{"formula": "(100) surface of HfF4 with one extra HfF4 unit", "case": "ligand transfer F* + SiCl2(CH3)2 → Cl* + SiFCl(CH3)2, which hands Cl to the added Hf atom (originally bonded to 6 F), 1.52 nm² cell", "xc": "r²SCAN+rVV10", "length of the newly formed Cl-Hf bond in the product [angstrom]": 2.31}
{"formula": "a-HfO2 with 6.7 F/nm²", "case": "ligand transfer F* + SiCl4 → Cl* + SiFCl3, which hands Cl to a top Hf atom (originally bonded to 5 F and 1 O), 1.19 nm² cell", "xc": "r²SCAN+rVV10", "remark": "one patch of a glass that a learned potential made; the surface is metastable, as it has a lower form", "length of the newly formed Cl-Hf bond in the product [angstrom]": 2.35}